First-principles data

We ran DFT (r2SCAN) on orthorhombic Co$_2$Ni (#62) and found that its D$_{calc}$ is 9.22 g/cc, its energy relative to competing phases is 11 meV/atom, its cohesive energy (E$_{coh}$) is 4.71 eV atom⁻¹ and its total density of states (TDOS) at E$_F$ is 0.68 per eV per atom. When trigonal PoSe$_2$ (#164) is calculated with vdW-DF-cx, the cell volume per atom is 28.1 Å3/atom. When Cs2Be2O3 (I213) is calculated with hybrid DFT (HSE06), the ΔE$_f$ is -2.02 eV atom⁻¹. We ran DFT (r2SCAN) on rhombohedral GdYZr$_3$N$_5$ (#160) and found that its calculated bandgap is 0.00 eV. When hexagonal FeMoO₆Ra₂ (#186) is calculated with DFT (r2SCAN), the calculated lowest direct bandgap is 0.30 eV. We ran DFT (r2SCAN) on tetragonal MnRuPt$_8$ (#83) and found that its ΔE$_f$ is -0.17 eV atom⁻¹. We ran r2SCAN+U on CoAlCl5 (C2/c) and found that its cell volume per atom is 25.5 Å3/atom. When K2LaCuNbO7 (I4mm) is calculated with DFT (r2SCAN), the highest magnetic moment on any atom is 0.14 μB, the magnetisation μ$_{0M}$ is 0.01 T, the magnitude of the spin polarization at the Fermi level is 53 % and the energy gain of the FM state over the most stable alternative spin configuration is 5 meV per magnetic atom. When cubic Tl$_3$TaSe$_4$ (#217) is calculated with DFT-PBEsol, the ΔE$_f$ is -0.52 eV atom⁻¹. When tetragonal Cd$_2$AlPN$_4$ (#111) is calculated with r2SCANh, the net spin moment is 0.00 Bohr magnetons per atom. When VOs2 (P-6) is calculated with DFT (r2SCAN), the D$_{calc}$ is 17.22 g/cc, the cohesive energy (E$_{coh}$) is 7.06 eV atom⁻¹ and the total density of states (TDOS) at E$_F$ is 0.74 per eV per atom. When tetragonal Ba$_2$LuAuO$_4$ (#123) is calculated with r2SCANh, the ΔE$_f$ is -2.71 eV atom⁻¹.